DFT results

Within B3LYP-D4/C-PCM, the third intermediate in the aqueous cleavage of the Ge-O bond of GeF3-OSi(OH)3 (a cluster model of a silicate of Ge) by HF2⁻ (3 further explicit waters, etchant at 1 mol/L, associative path; at this point: adduct) is found to have a Ge(central)–O(leaving) bond length of 2.040 Å.

Br_i in TiAl (titanium monoaluminide) [P4/mmm] (lowest-energy site, Br coordinated by 2 Al and 4 Ti, host Al atoms pushed off their lattice sites, referenced to Br2 gas) was studied in PBEsol on rescaled r²SCAN geometries (remark: not checked against measurements; run without spin, though r2SCAN would give the crystal moments), where its heat of solution without zero-point correction equals 3.22 eV and its E_sol incl. r2SCAN ZPE equals 3.26 eV.

Within r²SCAN, dissolved W in TiSi [Pnma] (rich limits set by the pure elements or spontaneous vacancies, ignoring other compounds) (remark: this method missed its lab check) is found to have an activation energy for Ti-vacancy-mediated diffusion at equilibrium under Ti-rich conditions, referenced to the most stable site of 7.26 eV and an equilibrium activation energy Q for diffusion via Ti vacancies in the Si-rich limit, measured from its lowest-energy site of 5.65 eV.

An O atom (neighbours Ga at 1.87 Å (which has 4 O), In at 2.19 Å (6 O), In at 2.33 Å (6 O), In at 2.46 Å (7 O)) in indium gallium oxide (amorphous, 3 In per 1 Ga) (quenched structure 7, no defects) was studied in LAK ΔSCF on r²SCAN geometries (remark: not checked against measurements; a learned potential made the glass), where its oxygen 1s core-level binding energy minus its mean value in the film without defects equals 0.02 eV.

Within PBEsol ΔSCF on r²SCAN+rVV10 geometries, a surface O atom (bonded to H and 2 Zr; donating an H bond to S; 0.1 Å above the adsorbate-free surface's top heavy atom) beside reacted BuSH (split into C4H9S (on Zr) and H (on O)) on clean (-111)-oriented monoclinic ZrO2 surface (0.75 nm⁻² coverage) (remark: its lab check passed, but had no case like this; other products may be lower) is found to have an O 1s core ionization energy (relative to the vacuum level of the surface with no adsorbate, calibrated using one experimental peak) of 536.47 eV and an O 1s chemical shift referenced to the substrate's own O 1s line of 1.13 eV.

the reaction Ir(EtCp)(CO)2* → Ir(EtCp)(CO)* + CO* on Ir(111) precovered with 5.6 NH per nm² (cell cross-section 1.61 nm^2) was studied in harmonic transition-state theory on optB88-vdW//rev-vdW-DF2 (remark: the same calculation in rev-vdW-DF2 missed its lab check on clean surfaces' barriers; the layer rearranges into a higher form than its reference, and a lower one may exist; an adsorbate's ring lies on the surface, and has nearly left its metal; the layer has a lower arrangement that the search missed; the barrier may be too high, as the path starts above the reactants' lowest state; the search may have missed a lower arrangement of the layer; may be too fast, as any rise to the separated fragments isn't counted), where its log10 of the rate constant of the forward reaction in s⁻¹ at 200 °C equals 2.4, its log10 of the rate constant of the forward reaction in s⁻¹ at 300 °C equals 4.4 and its log10 of the rate constant of the forward reaction in s⁻¹ at 400 °C equals 5.7.

The band of the Si-O stretch of OH bonded to Hf and Si (one mode per cell) at the reacting site before the step Hf-O-H* + SiMe3(NMe2) → Hf-O-SiMe3* + HNMe2 (earlier: HfCl4 binds at O-H and loses Cl as HCl, then H2O replaces the grafted group's Cl with OH, releasing HCl (three times)) on SiO2(101) (α-cristobalite, 4.9 single silanols/nm²) (supercell cross-section 1.6 nm²) was studied in GGA-PBEsol (remark: not checked against measurements; rough, from few k-points), where its IR band intensity per simulation cell (sum over both field directions parallel to the surface) equals 140 km/mol.

Ar_i in Zn2SnO4 (dizinc stannate) [P4122] (μi = μi(pure element) for every species) was studied in HSE (remark: a lower state may be missing; the guest may have taken a host atom's site; not checked against measurements), where its formation energy (EF = Eg/2) equals 6.01 eV, its equilibrium charge state for a mid-gap Fermi level equals 2 e and its defect formation energy of the +2 charge state for EF at the valence band edge equals 2.70 eV.

A Cl atom (bonded to Mo, and to La of the surface; accepting 2 H bonds from O) of intact adsorbed MoO2Cl2 on hydroxylated (0001) slab of hexagonal La2O3 (OH coverage: 10.0 nm⁻²) (0.83 nm⁻² coverage) was studied in r²SCAN ΔSCF on r²SCAN+rVV10 geometries (remark: its lab check passed, but had no case like this; one of several forms of this termination; the surface is metastable, as it has a lower form; partly dissociated, with a bond stretched by over 18%; a bond of the surface opens; a little less sure, as it converged slowly), where its Cl 2p3/2 core ionization energy (relative to the vacuum level of the surface with no adsorbate, calibrated using one experimental peak) equals 201.88 eV.

Within PBEsol on HSE06 geometries, the Mg_Al-Si_Al complex in θ-aluminium oxide [C2/m] (charge -1, spin 1/2, on the Al site with 4 O at a mean 1.77 Å and the Al site with 6 O at a mean 1.93 Å, about C1 symmetry, nucleus: Al with 6 O at 1.86 to 2.00 Å, 3.27 Å from the atom with the most spin) (remark: this charge is never the stable one; the isotropic part lacks core polarization) is found to have an a_iso(²⁷Al) of 62.8 MHz and a ²⁷Al anisotropic hyperfine constant b (A∥ = a + 2b) of 2.03 MHz.

Within HSE06-D3(BJ)//r²SCAN+rVV10, the etch step SOCl2(g) → Cl (on 1 Ga) + SOCl (on 1 Ga and 1 N) (SOCl2 breaking its S-Cl bond) on pristine GaN(10-10) (supercell cross-section 0.99 nm²) (remark: not checked against measurements) is found to have an initial-state adsorption energy Ead (negative for binding) of -0.71 eV.

Within LDA on r²SCAN+rVV10 geometries, a slab model of the orthorhombic Pca21 HfO2 (001) surface (free-standing, 6 cation layers) (polar axis along c, 1×2 supercell (52 Å²) with 2 OH⁻ adsorbed on the positive surface and 2 H⁺ on the negative surface, 1 Be substituting for Hf and 1 oxygen vacancy, dopants in the outermost cation layer of the positive polar surface) (remark: the same calculation in r2SCAN+rVV10 missed its lab check; includes a lasting rearrangement of the host; includes a rearrangement of a face with the dopants in the middle) is found to have a segregation energy of Be from the film's middle, negative if favorable of -0.597 eV per Be.